First-principles data

compound; space group; system; theory; remark; net magnetic moment μ [μB per atom]
tetragonal intermetallic ReAg8; No. 139; on the lattice of RePt8; vdW-DF2; -; 0.2
monoclinic zirconium molybdenum selenide ZrMoSe4; No. 12; -; rVV10; -; 0.1
Fr2Mn2BrCl5; Amm2; -; DD-RSH-CAM; not the ground state; 1.0
trigonal indium manganese vanadium fluoride InMnVF6; No. 149; -; PBEsol+SOC; -; 0.8
rhombohedral cobalt vanadium oxide CoVO3; No. 148; -; PBEsol+SOC; doubtful; 0.4
orthorhombic intermetallic CeCuAl3; No. 42; -; rev-vdW-DF2; -; 0.1
rhombohedral cadmium manganese tin oxide CdMn2SnO6; No. 146; -; B1WC; -; 0.8
tetragonal vanadium thallium fluoride VTl2F4; No. 139; -; HSE; -; 0.4
cubic intermetallic VPd7; No. 225; -; r2SCAN+rVV10; -; 0.2
MnGa; Cmcm; +3.6% shear strain between [100] and [010]; HISS; -; 2.1
tetragonal intermetallic YTi2Mn3; No. 123; -; r2SCAN+SOC; doubtful; 0.9
Pb2FeWO6; Fm-3m; on the lattice of Ba2FeWO6; PBEsol+SOC; -; 0.4
orthorhombic intermetallic MoAu3; No. 59; -; PBEsol+SOC; -; 0.2
BaIrSnO6; P312; on the lattice of BaIrGeO6; PBEsol+SOC; -; 0.2
monoclinic intermetallic FeNi5; No. 10; -; PBEsol+SOC; -; 1.0
tetragonal intermetallic Fe3CoMn2; No. 123; at 5 GPa; r²SCAN; doubtful; 0.7